First-principles data

compound & symmetry & system & method & remark & result \\
\hline
rhombohedral magnesium platinum germanide Mg3Pt3Ge & R-3m & cell parameters taken from Mg3Rh3Ge & AM05 & - & D(E) averaged from about 0.2 eV below to about 0.2 eV above EF 0.372 states/eV per atom \\
LaPt2Zn3 & P6/mmm & - & MS-PBEl & - & D(E) averaged from about 0.2 eV below to about 0.2 eV above EF 0.423 states/eV per atom \\
Au2MgZnAs2 & P-4m2 & - & HSE06 & - & D(E) averaged from about 0.2 eV below to about 0.2 eV above EF 0.126 states/eV per atom \\
orthorhombic tantalum boride TaB & Cmcm & ε_[001] = +0.75%, uniaxial & LDA & - & D(E) averaged from about 0.2 eV below to about 0.2 eV above EF 0.212 states/eV per atom; mean magnitude of the group velocity on the Fermi surface 6.470 10⁵ m/s \\
tetragonal intermetallic MgCdPt2In2 & P-4m2 & - & rMS-RPBEl & - & D(E) averaged from about 0.2 eV below to about 0.2 eV above EF 0.410 states/eV per atom \\
orthorhombic hafnium zirconium silicide HfZrSi2 & Amm2 & - & LDA & - & D(E) averaged from about 0.2 eV below to about 0.2 eV above EF 0.248 states/eV per atom; mean magnitude of the group velocity on the Fermi surface 5.127 10⁵ m/s \\
CMo2 & P-3m1 & +0.75% biaxial strain in the (10-10) plane & WC & - & D(E) averaged from about 0.2 eV below to about 0.2 eV above EF 0.488 states/eV per atom; mean magnitude of the group velocity on the Fermi surface 6.230 10⁵ m/s; strain energy 2.496 meV per atom; average of the two in-plane principal stresses (tension taken as positive) 4.238 GPa \\
orthorhombic intermetallic HfZrCoNi & Amm2 & under biaxial strain of +2% in the (001) plane, other dimensions fixed & AM05 & - & D(E) averaged from about 0.2 eV below to about 0.2 eV above EF 0.842 states/eV per atom; mean magnitude of the group velocity on the Fermi surface 2.935 10⁵ m/s \\
tetragonal scandium sulfide Sc3S4 & I4/mmm & under biaxial strain of +0.8% in the (100) plane & BEEF-vdW & - & D(E) averaged from about 0.2 eV below to about 0.2 eV above EF 0.308 states/eV per atom; strain energy 1.406 meV per atom; average of the two in-plane principal stresses (tension taken as positive) 1.507 GPa \\
PtAuSn4 & P4/mmm & - & r²SCAN & - & D(E) averaged from about 0.2 eV below to about 0.2 eV above EF 0.410 states/eV per atom; Drude plasma energy ħω_p averaged over directions 5.913 eV; unscreened plasma energy in the basal plane 5.504 eV; free-carrier plasma energy in the c direction 6.657 eV; ρ0λ averaged over transport directions 13.48 10⁻¹⁶ Ω m²; ρ0λ within the basal plane 15.48 10⁻¹⁶ Ω m² \\
tetragonal intermetallic HfNb3 & P4/mmm & - & PBEsol+SOC & - & D(E) averaged from about 0.2 eV below to about 0.2 eV above EF 1.708 states/eV per atom; mean magnitude of the group velocity on the Fermi surface 4.123 10⁵ m/s \\
V2TiSiC4 & P3m1 & +2.25% uniaxial strain along [0001], other dimensions held & MS-PBEl & - & D(E) averaged from about 0.2 eV below to about 0.2 eV above EF 0.472 states/eV per atom; strain energy 5.678 meV per atom; stress along the uniaxial loading direction (positive for tension) 6.889 GPa \\
monoclinic PdGeSe4 & P2/m & - & LDA & - & D(E) averaged from about 0.2 eV below to about 0.2 eV above EF 0.319 states/eV per atom \\
tetragonal intermetallic PdPt3Zn4 & P4/mmm & cell parameters taken from PdAu3Zn4 & r²SCAN & - & D(E) averaged from about 0.2 eV below to about 0.2 eV above EF 0.443 states/eV per atom \\
tetragonal intermetallic Mo3W5 & I-4m2 & cell parameters taken from Nb3W5 & r²SCAN & - & D(E) averaged from about 0.2 eV below to about 0.2 eV above EF 0.474 states/eV per atom \\
L21 TiPd2In & - & - & PBEsol & - & D(E) averaged from about 0.2 eV below to about 0.2 eV above EF 0.826 states/eV per atom; mean magnitude of the group velocity on the Fermi surface 3.138 10⁵ m/s; Voigt–Reuss–Hill shear modulus 30.77 GPa; VRH-averaged elastic modulus E 86.84 GPa; elastic constant C11 173.4 GPa; elastic constant C12 158.3 GPa \\
orthorhombic intermetallic LaAl3 & Pmmn & - & vdW-DF2 & - & D(E) averaged from about 0.2 eV below to about 0.2 eV above EF 0.395 states/eV per atom; structural energy difference relative to the P63/mmc form 58.99 meV per atom \\
CoNiGeSi & Pmn21 & on the lattice of IrNiGeSi & HSE03+SOC & doubtful & D(E) averaged from about 0.2 eV below to about 0.2 eV above EF 0.154 states/eV per atom \\
cubic intermetallic Be4IrTl & F-43m & - & LDA (VWN) & - & D(E) averaged from about 0.2 eV below to about 0.2 eV above EF 0.190 states/eV per atom \\
orthorhombic intermetallic Zr2Pd2LiAg & Amm2 & - & WC & - & D(E) averaged from about 0.2 eV below to about 0.2 eV above EF 0.610 states/eV per atom \\
trigonal tantalum vanadium tungsten carbide TaV2W3C3 & P3m1 & - & r²SCAN & - & D(E) averaged from about 0.2 eV below to about 0.2 eV above EF 0.386 states/eV per atom \\
tetragonal intermetallic NbTa2W3 & P4/mmm & - & r2SCAN+SOC & - & D(E) averaged from about 0.2 eV below to about 0.2 eV above EF 0.744 states/eV per atom \\
211 MAX phase Hf2AlC & - & - & AM05 & - & D(E) averaged from about 0.2 eV below to about 0.2 eV above EF 0.298 states/eV per atom \\
tetragonal intermetallic ZnPtAl5 & P4/mmm & cell parameters taken from MgPtAl5 & PBEsol & - & D(E) averaged from about 0.2 eV below to about 0.2 eV above EF 0.381 states/eV per atom \\